Calculated properties

| compound | case | method | remark | result |
|---|---|---|---|---|
| hydroxylated m-HfO$_2$(-111) (2.3 terminal OH/nm², 2.3 bridging OH/nm²) | (cyclopentadienyl)tris(dimethylamido)hafnium adsorbed, 1.31 nm² cell, gas at 10 Pa | transition-state theory on HSE06-D3(BJ)//r2SCAN+rVV10 | not checked against measurements | lg θ$_{eq}$ for molecular adsorption at 250 °C, with no reactions considered -3.8 |
| bare (110) face of tungsten | reaction [C2H6N]* + Hf(MeCp)2Me2 → Me* + [C2H6N]Hf(MeCp)2Me (Hf(MeCp)2Me2 = dimethylbis(methylcyclopentadienyl)hafnium) at a full inhibitor layer of bis(dimethylamino)dimethylsilane (bound by SiMe2(NMe2)2 → SiC4H12N* + C2H6N*; 1.3 per nm²), 1.48 nm² cell, gas at 10 Pa | transition-state theory on r2SCAN+rVV10 | not checked against measurements; from a constrained structure, not a true saddle; with estimated vibrations | log10 of the forward prefactor in s⁻¹ at 250 °C, with the adsorbed state as the initial state 11.3; log k (base 10, k in s⁻¹) for the surface reaction from the adsorbed state at 250 °C -12.8 |
| pristine (100) surface of TiN | reaction MoCl5 → MoCl4* + Cl* at a full inhibitor layer of butanoic acid (bound by nPrCOOH → C4H7O2* + ½ H2; 5.6 per nm²), 1.78 nm² cell | rev-vdW-DF2//r2SCAN+rVV10 | not checked against measurements; a product has no bond to the surface, and might desorb | ΔE$_{rxn}$ (separated reactants → adsorbed products) 0.73 eV |
| methylated amorphous SiO$_2$ with 2.8 Si-CH$_3$/nm² and 1.4 OH/nm² (model of SiOCH) | reaction Si(NCO)4 → SiC4N4O4(CH3)* (in which the surface's Si-C bond parts, with what it took from the surface in brackets), 1.45 nm² cell, gas at 10 Pa | transition-state theory on optB88-vdW//r2SCAN+rVV10 | r2SCAN+rVV10 missed its lab check on sticking probabilities; one patch of a glass that a learned potential made; the slab may have a lower form; with estimated vibrations | log10 of the site-normalised net rate (s⁻¹) at 150 °C, parallel reactions not considered -23.7; log10 of the site-normalised net rate (s⁻¹) at 250 °C, parallel reactions not considered -19.7; log10 of the site-normalised net rate (s⁻¹) at 350 °C, parallel reactions not considered -17.0; log10 of the site-normalised net rate (s⁻¹) at 450 °C, parallel reactions not considered -15.0 |